With r2SCAN, we obtain for Sr2NiCu3Sn4 [P-4m2] a (ρλ)_max (worst transport axis) of 38.7 ×10⁻¹⁶ Ω m².
With r²SCAN+rVV10, we obtain for GdPuBr6 [C2] a Br 4p PDOS per atom integrated over occupied states of 5.3 and a Br 4p-band center vs. VBM (occupied states) of -2.77 eV.
Calculations on Sc4CSe3 [#65] with r2SCAN yield a cell volume per atom of 18.5 A^3/atom.
With HSE06, we obtain for C10H12O4 [P-1] a theoretical bandgap energy of 2.50 eV.
With r²SCAN+rVV10, we obtain for BaMgCdBi2 [P3m1] a main component Vzz of the EFG tensor at Ba of -1.15 ×10²¹ V/m², a η of the EFG at Ba of 0.00, an absolute value of eQV_zz/h at the barium nucleus of 6.55 MHz, a highest nuclear quadrupole resonance frequency of barium of 3.27 MHz, a main component Vzz of the EFG tensor at Mg of -0.13 ×10²¹ V/m² and a η of the EFG at Mg of 0.00.
Calculations on Ta4MgSe8 [#12] with r2SCAN yield an average net Bader charge per Mg atom of 1.68 e, an average net Bader charge per Ta atom of 1.56 e and an average net Bader charge per Se atom of -0.99 e.
With r2SCAN, we obtain for AgPdSn2F11 [C2/m] a ΔEf of -2.22 eV atom⁻¹.
Calculations on Li2AgNbS4 [Pmn21] with r²SCAN shifted to the HSE06 gap yield a static refractive index n(0) of 2.41, an electronic dielectric constant of 5.82, a real refractive index (589 nm) of 2.66, a zero-frequency electronic birefringence Δn(0) of 0.160, a birefringence at a wavelength of 589 nm of 0.270 and an Abbe number (νd) of 5.9.
Experimentally, MnGe (B20, P213) has a saturation moment per atom of 0.95 μB (in a saturating field, 5 K, approximate; field-induced technical saturation above about 13 T, helimagnet, magnetization curves). With r2SCAN, we obtain for MnGe [P6/mmm] a magnetic moment per atom of 1.10 μB/atom.
With r²SCAN+rVV10, we obtain for ordered Ta5Te0.5Se1.5 [#99] a Se 4p PDOS per atom integrated over occupied states of 4.4 and a centroid of the occupied Se 4p PDOS (EF = 0) of -4.99 eV.
With r2SCAN, we obtain for Pa2BaRb2O7 [#139] a conduction-band density-of-states effective mass of 10 m_0, a Nc at room temperature of 8.3e+20 per cm³, a CB1–CB2 separation of 0.00 eV, a mh* of 3.7 m_0, a mh* (DOS) of 3.2 m_0 and a Nv at room temperature of 1.4e+20 per cm³.
Calculations on AmAgCs2Cl6 [#225] with r²SCAN+rVV10 yield a largest local spin moment inside an integration sphere of 5.74 μB.
Calculations on Ga2Au3Pd4 [#12] with r2SCAN yield a Pd 4d partial density of states at the Fermi level per eV per Pd atom of 0.21, an Au 5d partial density of states at the Fermi level per eV per Au atom of 0.092, a Ga 4s partial density of states at the Fermi level per eV per Ga atom of 0.094 and a Ga 4p partial density of states at the Fermi level per eV per Ga atom of 0.31.
Calculations on Sn5Se6 [#12] with r²SCAN+rVV10 yield an average net Bader charge per Sn atom of 0.99 e and an average net Bader charge per Se atom of -0.83 e.
With r2SCAN, we obtain for In3IrMg3Ge2 [#189] an Im ε_inter at ħω = 0.5 eV of 6.1, an Im ε_inter at ħω = 0.75 eV of 12, an Im ε_inter at ħω = 1 eV of 14, an Im ε_inter at ħω = 1.25 eV of 22, an Im ε_inter at ħω = 1.5 eV of 27 and an Im ε_inter at ħω = 2 eV of 29.
Calculations on Co2CaTlCl8 [#2] with HSE06 yield a theoretical smallest valence-to-conduction band separation at the same k-point of 0.32 eV and a theoretical fundamental gap including spin–orbit effects of 0.31 eV.